Simulation summary

formula, system, functional, remark, result
α-quartz SiO2(10-10) with 7.6 vicinal silanols per nm², "etch step (*O)SiF3 + HF(g) → *OH + SiF4(g) (HF breaking the last Si-O back bond; once the site has reacted with 2 HF), 1.31 nm² cell", r2SCAN+rVV10, -, "change in supercell dipole along the outward surface normal, from the pre-reaction surface to the post-reaction surface free of gaseous products 0.03 e Å"
Cl-terminated Si0.5Ge0.5(100)-(2×1) with one Cl per dimer atom, "etch step (*Ge)(*Si)GeCl2 + HCl(g) → (*Ge)GeCl3 + *SiH (HCl breaking the Ge-Si back bond; once the site has reacted with 1 Cl2), Ge centre, initial d(Ge–Cl) = 2.18, 2.27 Å, d(Ge–Si) = 2.44 Å, d(Ge–Ge) = 2.52 Å, breaking the bond initially 2.44 Å long, 1.22 nm² cell", r2SCAN+rVV10, includes the strain of a crowded layer; one random arrangement of the alloy, "change in supercell dipole along the outward surface normal, from the pre-reaction surface to the post-reaction surface free of gaseous products -0.02 e Å"
"Si(111), with one F on each top Si atom", "etch step Cl2(g) → Cl (on a further Si) + Cl (on a further Si), with the surface's Si-Si and Si-Si parted, and Si-F formed (the first reaction of Cl2 near the Si-Si back bond of (*Si)SiF3; once the site has reacted with 2 F2), 1.15 nm² cell", r2SCAN+rVV10, an adsorbed atom starts beneath the surface, dipole change Δμ per cell along the outward surface normal (TS minus starting surface) -0.28 e Å; transition-state Hirshfeld charge of the reacting silicon atom 0.08 e
Ge(100)(2×1) with two Cl atoms per dimer (one on each Ge), "etch step (*Ge)2GeCl2 + H2O(g) → (*Ge)GeCl2(OH) + *GeH (H2O breaking the Ge-Ge back bond; once the site has reacted with 1 Cl2), 1.28 nm² supercell", r2SCAN+rVV10, includes the strain of a crowded layer; the saddle covers only a later part of the step, dipole change Δμ per cell along the outward surface normal (TS minus starting surface) 0.10 e Å; transition-state Hirshfeld charge of the reacting oxygen atom -0.20 e; transition-state Hirshfeld charge of the reacting hydrogen atom 0.02 e